potassium sodium chloride K3Na2Cl5 (space group Immm), (010) face, 12.1 Å thick | LDA | ionization energy: 6.5 eV
CuPt-ordered GaAlAs2, (11-20) face, 10.1 Å thick | LDA | ionization energy: 5.3 eV
In2Ga2P2SbAs (space group Pm) | PET-MAD-S 1.6+D3(BJ) (machine-learned potential) | enthalpy of formation: -0.3 eV/atom
ScInN2 (space group C2/m), (010) surface, 4.8 Å film | r²SCAN | mean NN distance: 2.183 angstrom | z_max − z_min of the slab's atomic positions: 3.330 angstrom | shortest interatomic distance: 2.047 angstrom
diamond-cubic Ge, (001) face, 4.3 Å layer with hydrogen surface passivation | PBEsol | surface energy referenced to the bulk and molecular H2: 0.588 J/m^2
CsCl-type RuSi (space group Pm-3m), (110) face, 8.3 Å thick | PBE | density of electronic states g(E) within roughly 0.2 eV on either side of the Fermi level: 0.438 states/eV per atom
Ti3Co3Ge2Si (space group P3), neutral Si-on-Ge antisite (next to 6 Co and 3 Ti), 27-atom cell, from the pure elements | PBEsol | defect formation enthalpy ΔHf: -0.7 eV
Sn2P2IBr (space group Cm) | PBEsol | effective mass of electrons: 0.34 mₑ
NbWSe4 (space group Pmmn), sheet, 1 layer | PBE+D3(BJ) | mean NN distance: 2.552 angstrom | z_max − z_min of the atomic positions: 3.438 angstrom | unit cell dimension a: 3.367 angstrom | cell length b: 5.826 angstrom
LiAuAsCl (space group Pmmn), (010) face, 9.5 Å thick | r2SCAN+SOC (remark: doubtful: it includes the strain energy of another functional's geometry) | E_surf: 0.5 J/m^2
YLaGe2O7 (space group C2) | PBEsol | volumetric mass density: 4.994 g/cc | mean NN distance: 1.854 angstrom | unit cell dimension a: 7.214 angstrom | cell length b: 9.259 angstrom | unit-cell edge length c: 4.920 angstrom | angle between the a and c axes of the conventional cell: 101.0 degrees
Mn-Pd compound MnPd2 (space group Pnma), point defect Mn_Pd[0] (site 1 of 2), cell size N_atoms = 24 | PBEsol | density of electronic states g(E) within roughly 0.4 eV on either side of the Fermi level: 0.540 states/eV per atom | spin polarisation near the Fermi level: -2.96 % | total magnetic moment per cell: 4.342 μ_B | max. atomic spin moment ms: 3.732 μ_B
cesium magnesium titanium bromide Cs2MgTiBr6 (space group P-3m1) | optB88-vdW | max. atomic spin moment ms: 1.639 μ_B
Co2GeSi (space group P21), (100) surface, 4.5 Å film | PW91 | work function: 4.4 eV
fluorite-type PtAl2, (110) face, 10.4 Å thick | PBEsol | E_surf: 1.5 J/m^2
anatase (TiO2), (110) face, 4.0 Å thick | SevenNet-0 (machine-learned potential) | E_surf: 1.3 J/m^2; vs experiment: TiO2 (anatase, I41/amd): mean surface energy = 0.7 J/m²
TiSiC2 (space group P3m1), point defect Ti_Si[0] (site 4 of 4), 48-atom simulation cell, with respect to the elemental phases | PBEsol | defect formation enthalpy ΔHf: 0.1 eV
TiPdGe (space group P-62m), (10-10) surface, 9.6 Å film | PBE | density of electronic states g(E) within roughly 0.2 eV on either side of the Fermi level: 0.912 states/eV per atom
beta-GaS (space group P63/mmc), sheet, 2 layers | r²SCAN | ionization energy: 6.2 eV; vs experiment: GaS (P63/mmc): ionisation energy = 6.5 eV
G-phase V6Ni16Si7, point defect Sb_Si (site 2 of 2), on 1 of 7 sublattice sites | PBE | density of electronic states g(E) within roughly 0.4 eV on either side of the Fermi level: 0.927 states/eV per atom | spin polarisation near the Fermi level: 18.00 % | total magnetic moment per cell: 8.778 μ_B | max. atomic spin moment ms: 1.062 μ_B
tantalum niobium germanide Ta2NbGe6 (space group C222), (001) face, 20.3 Å thick | PET-OMAD-S (machine-learned potential) | E_surf: 1.8 J/m^2
indium aluminum arsenide In2AlAs3 (space group Imm2), (010) face, 18.9 Å thick | PET-MAD-S 1.6 (machine-learned potential) | E_surf: 0.6 J/m^2
gallium aluminum arsenide Ga7AlAs8 (space group Pm), point defect Te_As (site 1 of 6), on 1 of 16 sublattice sites | MACE-MPA-0 (machine-learned potential) | substitution energy: 0.1 eV
willemite-II Si3N4 (space group I-43d), neutral N interstitial, 28-atom cell | PBEsol | max. displacement of host atoms: 0.915 angstrom